DFT results

Within harmonic transition-state theory on optB88-vdW//rev-vdW-DF2, the Ru(acac)3* → Ru(CH3C(O)CHC(CH2)O)(acac)2* + H* step on ruthenium (10-15) bearing 4.1 adsorbed CH3 per nm² (1.69 nm² cell, acac: acetylacetonate) (remark: the same calculation in rev-vdW-DF2 missed its lab check on clean surfaces' barriers; any barrier to entering the layer is left out; may be too fast, as any rise to the separated fragments isn't counted) is found to have a common logarithm of the reaction probability per surface collision from the gas phase at 300 °C, layer blocking not included of 0.0. N2H4(ad) → NH2NH(ad) + H(ad) on Cp/Mo(321) (Cp precoverage 2.4 × 10¹⁴ cm⁻²) (slab cell with a surface area of 1.67 nm²) was studied in harmonic transition-state theory on rev-vdW-DF2 (remark: this method missed its lab check on clean surfaces' barriers; the layer has a lower arrangement that the search missed; any barrier to entering the layer is left out), where its common logarithm of the reaction probability per surface collision from the gas phase at 300 °C, layer blocking not included equals 0.0. Within harmonic transition-state theory on RPBE//rev-vdW-DF2, the reaction CH3CH2I* → CH3CHI* + H* on Rh(111) precovered with 3.0 CH2CHCH2 per nm² (1.01 nm² cell) (remark: the barrier may be too high, as the path starts above the reactants' lowest state; any barrier to entering the layer is left out) is found to have a common logarithm of the reaction probability per surface collision from the gas phase at 300 °C, layer blocking not included of -18.6. Within harmonic transition-state theory on RPBE//rev-vdW-DF2, the reaction Ir(cod)(Cp)* → Ir(Cp)* + cod* on Ir(111) precovered with 5.6 NH per nm² (1.61 nm² cell, cod: 1,5-cyclooctadiene) (remark: the layer has a lower arrangement that the search missed; the search may have missed a lower arrangement of the layer; DFT didn't follow the whole path; may be too fast, as any rise to the separated fragments isn't counted) is found to have a common logarithm of the reaction probability per surface collision from the gas phase at 300 °C, layer blocking not included of -24.8.